When VSiP [P4/nmm, tetragonal] is calculated with DFT-LDA, the density of electronic states g(E) within roughly 0.2 eV on either side of the Fermi level is 0.208 states/eV per atom.

We ran DFT (r2SCAN) on In8AuAg3 [I4122, tetragonal] and found that its volumetric mass density is 8.883 g/cm^3, its nearest-neighbor distance averaged over all atoms is 2.917 Å, its length of lattice vector a is 9.635 Å and its lattice parameter c is 11.59 Å.